We ran r2SCAN+U on triclinic CaVF6 (calcium vanadium fluoride) (space group P-1, No. 2) and found that its elastic constant (C24) is 15.0 GPa, its elastic constant (C25) is -6.4 GPa, its elastic constant (C26) is -0.6 GPa, its elastic constant (C34) is -0.5 GPa, its elastic constant (C35) is -0.7 GPa and its elastic constant (C36) is 0.6 GPa.